Simulation summary

formula; symmetry; system; method; remark; result
Sc₂FePt₃Si₄; P-4m2, No. 115; -; r²SCAN + spin-orbit coupling; -; Sc orbital moment for magnetization along the b axis -0.006 μ_B
TiCoIn; Cmcm, No. 63; -; r2SCAN; -; mean spins by Hirshfeld partitioning (Co) 0.85 μB
CdCN2; R-3m; Co on Cd's site, in equilibrium with the phases into which the crystal would decompose; r²SCAN with HSE06 band edges; -; "E_f(q = +1, EF = E_VBM) -0.06 eV; E_f(q = 0, EF = E_VBM) 0.82 eV"
NiRh₄Ir₄; I4/mmm, No. 139; Ir-193 Moessbauer spectrometry; r2SCAN; -; "quadrupolar splitting for Ir -0.86 mm/s; EFG Vzz (Ir) -5.15 ×10²¹ V/m²; Ir-site field-gradient asymmetry parameter 0.70"
Ti₂Ni₉Zn; P4/mmm, No. 123; -; r²SCAN + spin-orbit coupling; -; "magnetic anisotropy energy density 0.028 MJ/m³; magnetocrystalline energy 0.0048 meV per magnetic atom"
TaPd2Au; Pmmm; 197Au Mössbauer spectrum; r2SCAN; -; "quadrupolar splitting for Au 1.01 mm/s; EFG Vzz (Au) 9.54 ×10²¹ V/m²; Au-site field-gradient asymmetry parameter 0.01"
tetragonal MgSiAs₂(001)/tetragonal MgGeAs₂(001), coincidence cell 2; -; -; r²SCAN+rVV10 with HSE06 band edges; not checked against measurements; Ev(MgSiAs₂) - Ev(MgGeAs₂) -0.19 eV
CaYB; Cmcm, No. 63; -; r2SCAN; -; ρλ product along the least favorable axis 216 ×10⁻¹⁶ Ω m²
Ta2Co2RuIrZn2; P-4m2; 193Ir Mössbauer spectrum; r2SCAN; -; quadrupolar splitting for Ir -0.14 mm/s
Ti4Mn3Cu; Pmmm; -; r²SCAN + spin-orbit coupling; -; "magnetic anisotropy energy density 0.085 MJ/m³; magnetocrystalline energy 0.020 meV per magnetic atom; μ₀H_a 0.66 T; magnetic hardness parameter √(K/(μ₀M_s²)) 1.02; theoretical limit of the magnetic energy product (BH)_max 20 kJ/m³"
CsNaIrCl₆; P312, No. 149; -; r²SCAN+rVV10; -; theoretical SOC-corrected band gap 0.54 eV
BaMg₂AgAu; I4mm, No. 107; -; r2SCAN; -; "EFG Vzz (Au) -12.1 ×10²¹ V/m²; Au-site field-gradient asymmetry parameter 0.00"